{"formula": "LaZnAlGaSn", "sg": "No. 99", "xc": "v2-sregTM", "calculated band gap E_g [eV]": 0.0}